Computed values

Crystal & Case & Functional & Remark & Deformation energy of the surface [eV] & E$_{def}$(adsorbate) [eV] & E$_{int}$ between the deformed adsorbate and surface [eV] & non-local dispersion part of the adsorption energy [eV] \\
\hline
C2H6 adsorbed on Si0.5Ge0.5(100), with OH on each dimer's Si and H on its Ge, on alternate sides of the row & coverage 0.82 per nm², intact & r2SCAN+rVV10 & one random arrangement of the alloy & 0.02 & 0.01 & -0.27 & -0.15 \\